Computed values

HSE06 ΔSCF on r2SCAN geometries predicts that the S(O)–Sr(Hf) complex in monoclinic hafnium dioxide (space group P2_1/c, No. 14) (charge +2, on the O site with 3 Hf at 2.04 to 2.14 Å, atom: O with 1 S at 1.65 Å, 2 Hf at 2.10 to 2.39 Å and 1 Sr at 2.44 Å, 1.6 Å from the defect) (remark: such values missed their lab check) has a core-level O 1s binding-energy shift (relative to the same site in the perfect crystal) of 2.43 eV and a core-level O 1s binding-energy shift (relative to the mean over O's sites in the perfect crystal) of 2.17 eV.

r2SCAN predicts that an O atom (bonded to 3 In and 1 Ga; 3.90 Å from the defect) at interstitial H (charge -1; as a hydroxyl; nearest metals In at 2.6 Å, In at 2.6 Å, In at 2.8 Å, In at 2.9 Å and In at 3.3 Å) in a-InGaO (In:Ga = 2:1) (remark: such values missed their lab check; a learned potential made the glass; metals trap two of the electrons, and in HSE06 such forms are almost never as stable as charge +1) has a quadrupole coupling C_Q of ¹⁷O of -0.95 MHz and a field-gradient asymmetry η of 0.49.

r2SCAN predicts that Ga2O3 (gallia) (space group C2/m, No. 12) (β-Ga2O3 structure, b < c < a, β = 104°, uniaxial compression along [001], all other stress components relaxed) (remark: not checked against measurements; approximate; only a few wavevectors were tested) has a true stress at the first instability (an elastic one) of 27.9 GPa and an engineering compressive strain at the first instability of 10.8 %.

r2SCAN+rVV10//rev-vdW-DF2 predicts that Si2H6(a) → SiH3SiH2(a) + H(a) on the Mo(321) surface with a preadsorbed chlorine density of 7.2 atoms/nm² (slab cell with a surface area of 1.11 nm²) (remark: the same calculation in rev-vdW-DF2 missed its lab check on clean surfaces' barriers; the layer rearranges into a higher form than its reference, and a lower one may exist; an adsorbed state may be short-lived; it may split as it lands) has an activation barrier from the adsorbed reactant of 0.14 eV.

r2SCAN+rVV10 predicts that Si(100)(2×1)-Br (one Br atop each dimer atom) with 6.8 F per nm² substituted for Br (1.18 nm² slab cell) has a mean Bader charge before the modification (surface Si bonded to 1 F of the added atoms) of 0.64 e, a mean Bader charge after the modification (surface Si bonded to 1 F of the added atoms) of 0.89 e, a mean length of the intact back bonds to Si before the modification (surface Si bonded to 1 F of the added atoms) of 2.375 Å and a mean length of the intact back bonds to Si after the modification (surface Si bonded to 1 F of the added atoms) of 2.377 Å.

r2SCAN on r2SCAN+rVV10 geometries gives a vacuum-separated Hf0.5Zr0.5O2 (111) slab containing 5 cation layers and constructed from the monoclinic structure (space group P21/c) (interleaved Hf and Zr planes, top and bottom surfaces each with 3 HCl adsorbed per 49 Å² cell) (remark: not checked against measurements) a surface energy (mean of both faces, relative to the crystal and free HCl at 0 K) of 0.03 J/m² and an energy relative to the bulk monoclinic (P21/c) phase and free HCl at 0 K of 7.5 meV per cation.

harmonic transition-state theory on RPBE//rev-vdW-DF2 gives the reaction Al(EtCp)(CH3)2* → Al(EtCp)(CH3)* + CH3* on Al-terminated RuAl(100) (remark: an adsorbate's ring lies on the surface, and has nearly left its metal) a log10 of the forward rate constant in s⁻¹ (200 °C) of 4.6, a log10 of the forward rate constant in s⁻¹ (300 °C) of 6.1 and a log10 of the forward rate constant in s⁻¹ (400 °C) of 7.3.

ωB97M-V/SMD//B3LYP-D4 with no outer waters gives the aqueous conversion of [Pb(C3H4N2)2(H2O)4]²⁺ (distorted pentagonal pyramidal, singlet, ligand bound by 2 ring N, protonated at ring N ×2) to [Pb(C3H4N2)2(H2O)3]²⁺ (square pyramidal, singlet, ligand bound by 2 ring N, protonated at ring N ×2) (balanced by liquid water; ligand, in any protonation state: pyrazole) (remark: not checked against measurements) a standard Gibbs energy change at 25 °C of -11.6 kJ/mol.

DD-r2SCAN predicts that the Pb(Zn) defect in cubic zinc(II) sulfide (most stable geometry for each charge state) (remark: not checked against measurements) has a relaxation volume (charge 0) of 23.9 Å³, a slope of the formation energy with tensile biaxial strain in the (001) plane (charge 0) of -95 meV/% and a slope of the formation energy with tensile strain under uniaxial stress along [110] (charge 0) of -49 meV/%.

PBEsol on HSE06 geometries predicts that the Li(Al) defect in AlN (aluminium nitride) (charge +1, spin 3/2, about C3v symmetry, nucleus: Al with 4 N at 1.87 to 1.91 Å, 3.14 Å from the atom with the most spin, mean of 3 alike) has a quadrupole coupling eQVzz/h of ²⁷Al of -2.38 MHz and a net spin on the atom (in its Voronoi cell) of 0.003 electrons.

rev-vdW-DF2 gives the reaction Ru(hfac)2(CO)2* + O* → Ru(hfac)(CO)2* + CF3C(O)2CHC(CF3)O* on Ru(0001) precovered with 5.0 O per nm² (1.59 nm² cell, hfac: hexafluoroacetylacetonate) (remark: this method missed its lab check on clean surfaces' barriers; only an estimate, as no saddle converged) an activation barrier from the separately adsorbed reactants of 2.32 eV.

r2SCAN+rVV10 gives a 4-atom Sn cluster on β-Si3N4(10-10) with 4.5 NH2 and 4.5 NH per nm² (lowest flat-lying form) (remark: the flat form isn't level) a shortest Sn-Sn distance within the cluster of 2.76 Å, a shortest distance to a surface N atom of 2.36 Å, a net Bader charge on the cluster of -0.01 e, a net Hirshfeld spin moment on the cluster of 0.0 μB and an adhesion energy against the free cluster frozen in this shape (positive if bound) of 1.44 eV.